According to DFT (r2SCAN), AsCdGaS [R3m] (300 K) has a phonon frequency below which 50% of the heat is carried of 45 cm⁻¹ and a phonon frequency below which 90% of the heat is carried of 101 cm⁻¹. At the DFT (r2SCAN) level, As4Ga4HgS [R3m] (300 K) shows a phonon frequency below which 50% of the heat is carried of 78 cm⁻¹ and a phonon frequency below which 90% of the heat is carried of 137 cm⁻¹. At the r²SCAN+U level, SrBiFeTiO6 [R3] (at 300 K) shows a phonon frequency below which 50% of the heat is carried of 46 cm⁻¹ and a phonon frequency below which 90% of the heat is carried of 209 cm⁻¹. At the r²SCAN+rVV10 level, CaN2Sn2 [R-3m] (300 K) shows a phonon frequency below which 50% of the heat is carried of 71 cm⁻¹ and a phonon frequency below which 90% of the heat is carried of 202 cm⁻¹.